Simulation summary

[PBEsol (partly with r2SCAN force constants) + T-matrix and Boltzmann transport] monoclinic gallium oxide, substitutional Au on the Ga site (AuGa), octahedral Ga site, neutral charge state, directionally averaged (remark: the same calculation in r2SCAN missed its lab check): defect density required to reduce the lattice thermal conductivity by 10% at 300 K = 3.8e+19 cm⁻³, defect density required to reduce the lattice thermal conductivity by 50% at 300 K = 6.1e+20 cm⁻³